First-principles data

Pt2 Se4 Te2 V1 (C2/m), +1.6% [010] uniaxial strain, lateral dimensions fixed | PBE+D3(BJ) | density of states within about 0.2 eV of the Fermi level 0.564 states/eV per atom | spin polarisation near the Fermi level 61.89 % | largest spin moment on one atom 1.545 μB | energy relative to the unstrained cell 2.024 meV/atom | uniaxial stress, positive in tension 1.984 GPa
NiAs2 (Fm-3m), +1.5% uniaxial strain along [110], other dimensions held | GGA-PBE | density of states within about 0.2 eV of the Fermi level 0.336 states/eV per atom | mean Fermi velocity 5.434 10⁵ m/s | energy relative to the unstrained cell 1.549 meV/atom | uniaxial stress, positive in tension 1.894 GPa
Ge2 Si2 Ta1 Ti1 (F222) | PW91 | density of states within about 0.2 eV of the Fermi level 0.303 states/eV per atom
famatinite Cu$_3$SbS$_4$ (I$\bar{4}$2m), +1.5% biaxial strain parallel to (001) | GGA-PBEsol (remark: doubtful) | density of states within about 0.2 eV of the Fermi level 0.261 states/eV per atom